Calculated properties

melt-quenched amorphous InGaZnO4 (quench rate 270 K/ps), O atom (bonded to 2 In and 1 Ga; 3.72 Å from the defect) at an O vacancy holding one H (charge +1; as H on metal; the missing O was bonded to 1 In, 1 Ga and 1 Zn; nearest metals Ga at 2.0 Å, In at 2.1 Å, Zn at 2.7 Å, In at 3.1 Å and Ga at 3.4 Å)
functional: r2SCAN
remark: not checked against measurements; a learned potential made the glass; without the cell's charged background, about 0.2 eV higher per unit of positive charge; with the core hole its sign may differ
initial-state contribution to the O 1s binding energy shift from the average over O atoms in the defect-free film: -0.10 eV
defect-induced initial-state shift in the O 1s binding energy of the same atom: 0.09 eV